SevenNet-0+D3(BJ) (machine-learned potential) run on PbSr₃Se₄ [P4/mmm] finished: cell volume per atom = 29.8 Å³/atom
DFT (r2SCAN) run on CrS₂ [Pa3̄] finished: cell volume per atom = 16.0 Å³/atom
MS0 run on InHf₂C MAX phase, at 8 GPa finished: cell volume per atom = 16.5 Å³/atom
hybrid DFT (HSE06) run on AlGaO₃ [R3c] finished: cell volume per atom = 9.0 Å³/atom